Simulation summary

With DFT (PBEsol), we obtain for SrHfF6 [Fm-3m] a Poisson's ratio (Hill average) of 0.332.
With DFT (r2SCAN), we obtain for Zr2AuZn [P4/mmm] (remark: without LO-TO splitting) a top optical phonon of 182 cm⁻¹.
Calculations on Ti6PdIn [Pm-3] with rVV10 yield a density of states within about 0.2 eV of the Fermi level of 1.397 states/eV per atom.
Calculations on CSi5 [P3m1] with DFT (PBEsol) yield a volume of 17 Å³ per atom.
With PET-OMat-S (machine-learned potential), we obtain for CaLaGa4 [Imm2] (remark: doubtful: it relaxed to a cell whose proportions differ from the given one's by over 8%) a volume of 22 Å³ per atom.
Calculations on CoAlF5 [Immm] with DFT (PBEsol) yield a volume of 12 Å³ per atom.
Calculations on CaTlAlS4 [Cmcm] (on the lattice of CaInAlS4) with DFT (r2SCAN) yield a theoretical band gap of 1.2 eV.
With DFT (PBEsol), we obtain for SrPdO3 [C2/m] (-1% biaxial strain in the (010) plane) (remark: without LO-TO splitting) a top optical phonon of 617 cm⁻¹.
Calculations on TiGaSi [Cmcm] (at 9 GPa) with PET-OMat-S (machine-learned potential) yield a volume of 14 Å³ per atom.
Calculations on NaLiSO4 [I-4] (on the lattice of NaLiSeO4) with SCAN0 yield a theoretical band gap of 8.2 eV.
With PET-OMat-S (machine-learned potential), we obtain for WCuIrRh [I-4m2] an energy of formation of -0.2 eV per atom.
With HSE06+D3(BJ), we obtain for Bi8Te9S3 [Pm] a volume of 31 Å³ per atom.